According to harmonic transition-state theory on rev-vdW-DF2, the dissociation of adsorbed N2 into 2 N adatoms on Ru(10-15) with NH preadsorbed at 8.9 nm⁻² (periodic surface cell of 1.35 square nanometres) (remark: this method missed its lab check on clean surfaces' barriers; the barrier may be too high, as the path starts above the reactants' lowest state) has a log10 of the forward rate constant in s⁻¹ at 200 °C of 1.9, a log10 of the forward rate constant in s⁻¹ at 300 °C of 3.6, a log10 of the forward rate constant in s⁻¹ at 400 °C of 4.8 and a log10 γ (reaction probability per gas-phase collision with the surface, no blocking by the layer, 300 °C) of -10.7. According to harmonic transition-state theory on optB88-vdW//rev-vdW-DF2, the loss of one H atom from adsorbed CH3CHNH to the Pt(111) surface, leaving CH3CNH* and H* (remark: the same calculation in rev-vdW-DF2 missed its lab check on barriers) has a log10 of the forward rate constant in s⁻¹ at 200 °C of 8.1, a log10 of the forward rate constant in s⁻¹ at 300 °C of 9.1, a log10 of the forward rate constant in s⁻¹ at 400 °C of 9.9, a log10 of the backward rate constant in site⁻¹ s⁻¹ at 300 °C and unit coverages of 3.7 and a log₁₀ of the surface reaction probability per collision from the gas phase at 300 °C of 0.0.